According to LDA, phosphorus incorporated on the nitrogen sublattice (P_{N}) (site 6 of 6) in N6Ta3Y in P21/m (on 1 of 24 sublattice sites) (remark: doubtful: it includes the strain energy of another functional's geometry) has an energy of substitution of 4.0 eV. According to WC, Sn substituting for P (site 2 of 2) in Al3P2As in P21 (1 in 16) (remark: doubtful: it includes the strain energy of another functional's geometry) has an energy of substitution of 2.7 eV. According to r2SCAN, Sb substituting for Te (site 5 of 5) in Hf3STe5 in P3m1 (1 in 20) (remark: doubtful: it includes the strain energy of another functional's geometry) has an energy of substitution of 1.7 eV. At the r2SCAN level, cobalt incorporated on the rhodium sublattice (Co_{Rh}) in Mn3Rh2Se8 in C2/m (on 1 of 4 sublattice sites) (remark: not the ground state) shows an energy of substitution of 0.5 eV. At the BEEF-vdW level, palladium incorporated on the silver sublattice (Pd_{Ag}) (site 3 of 3) in Ag3AlCu3 in R3m (on 1 of 12 sublattice sites) (remark: doubtful: it includes the strain energy of another functional's geometry) shows an energy of substitution of -0.5 eV. According to HSE06, zirconium incorporated on the tantalum sublattice (Zr_{Ta}) in Pd6TaV in P4/mmm (on 1 of 4 sublattice sites) has an energy of substitution of -1.7 eV. At the LDA level, iodine incorporated on the tellurium sublattice (I_{Te}) (next to 1 Bi and 5 Sn) in BiSn4Te5 in I4/m (on 1 of 15 sublattice sites) shows an energy of substitution of -0.1 eV. According to r²SCAN+SOC, Sr substituting for Ti in MoSi2-type Ti2Pd in I4/mmm (1 in 18) (remark: doubtful: it includes the strain energy of another functional's geometry) has an energy of substitution of 3.3 eV. According to rMS-RPBEl, H substituting for O (1-fold site) in Ag3AsO4 in R3c (1 in 16) (remark: doubtful: it includes the strain energy of another functional's geometry) has an energy of substitution of 2.2 eV. At the PBEsol level, S substituting for O (site 5 of 8) in BaHf2O5 in C2/m (1 in 30) shows an energy of substitution of 3.0 eV. According to r2SCAN, zinc incorporated on the cadmium sublattice (Zn_{Cd}) in Cd2H2O6S in C2/c (on 1 of 8 sublattice sites) has an energy of substitution of -0.3 eV. According to r2SCAN, iodine incorporated on the tellurium sublattice (I_{Te}) (site 2 of 2) in ordered ZnS0.2Te0.8 in Cm (on 1 of 12 sublattice sites) has an energy of substitution of 1.4 eV.